DFT results

silicon-I, Zn_i, charge +1, spin 1/2, about Td symmetry, nucleus: Si with 4 Si at 2.36 to 2.42 Å and 1 Zn at 2.47 Å, 2.47 Å from the atom with the most spin, mean of 4 alike by r2SCAN on HSE06 geometries (remark: probably depends on the cell's size) → net spin within the atom's Voronoi cell 0.024 electrons
monoclinic hafnium oxide, Cu_Hf, charge 0, spin 1/2, about C1 symmetry, nucleus: Hf with 7 O at 2.04 to 2.24 Å, 2.09 Å from the atom with the most spin by HSE (remark: a lower, rearranged state exists) → net spin within the atom's Voronoi cell -0.008 electrons, integrated s spin density inside the atomic PAW sphere -0.001 electrons, atomic p spin population ρp (PAW sphere) -0.001 electrons, d-projected spin magnetization within the atom's PAW sphere -0.009 electrons
4H-silicon carbide (P6_3mc), V_Si-F_C complex, 4H polytype, charge -2, spin 1/2, on the hexagonal site of Si and the quasi-cubic site of C, about C1 symmetry, nucleus: F with 1 Si at 1.63 Å, part of the defect, 2.75 Å from the atom with the most spin by PBEsol on HSE06 geometries → net spin within the atom's Voronoi cell 0.013 electrons